First-principles data

With ωB97M-V//ωB97X-D3(BJ), we obtain for the gas-phase dissociative electron attachment e⁻ + Ru(allyl)2(CO)2 → Ru(allyl)(CO)2 + allyl⁻ (remark: not checked against measurements) a thermochemical threshold energy at 0 K of 1.91 eV. With CCSD(T)//ωB97X-D3(BJ), we obtain for the gas-phase dissociative electron attachment e⁻ + iPr-fmd → (CH3)2CHNCNCH(CH3)2 + H⁻ (parent molecule: the neutral radical of the N,N'-diisopropylformamidinato ligand) (remark: not checked against measurements) a thermochemical threshold energy at 0 K of 0.72 eV. Calculations on the gas-phase dissociative electron attachment e⁻ + BBr3(OMe2) → BBr2(OMe2)⁻ (as loosely held pieces) + Br with CCSD(T)//ωB97X-D3(BJ) (remark: not checked against measurements) yield a thermochemical threshold energy at 0 K of 2.86 eV. Calculations on the gas-phase ion-pair formation e⁻ + Sb(SiMe3) → Sb⁻ + SiMe3⁺ + e⁻ with B2GP-PLYP-D3(BJ)//ωB97X-D3(BJ) (remark: not checked against measurements) yield a thermochemical threshold energy at 0 K of 7.52 eV.